Computed values

r2SCAN+rVV10 predicts that a freestanding (011)-oriented HfO2 thin film 8 cation layers thick, cut from the ferroelectric orthorhombic Pca2_1 phase (polar axis along c, 1×2 supercell, 1 O²⁻ transferred from the negative to the positive surface per 74 Å²) (remark: not checked against measurements) has a surface stress along the 5.22 Å cell edge (tensile positive) of -0.73 N/m, a surface stress perpendicular to the 5.22 Å cell edge (tensile positive) of 5.65 N/m and an absolute in-plane shear surface stress parallel to the 5.22 Å cell edge of 0.32 N/m.